[transition-state theory on optB88-vdW//r2SCAN+rVV10 (no better than guessing on published processes)] clean Ru(0001) vs. amorphous SiO2 with 4.1 OH/nm², initial uptake of bis(ethylcyclopentadienyl)ruthenium after the inhibitor trimethoxy(propyl)silane (100 Pa; a layer with a one-molecule gap in each cell wherever it stays), p_precursor = 10 Pa (remark: r2SCAN+rVV10 missed its lab check on sticking probabilities; first steps on ideal surfaces, not a film's selectivity; one patch of a glass that a learned potential made; the slab has a lower form; this approach missed its lab check on selectivity): log10 of the uptake selectivity for Ru(0001) over SiO2 (ratio of rates) at 250 °C = 19.7, log10 of the uptake selectivity for Ru(0001) over SiO2 (ratio of rates) at 350 °C = 17.1